First-principles data

Formula; Space group; Functional; Remark; Excess enthalpy over a mechanical mixture of Fm-3m ZnO and Fm-3m MgO [meV/atom]
Mg₃ZnO₄; Pm-3m, cubic; GGA-PBE; doubtful: it includes the strain energy of another functional's geometry; -5.136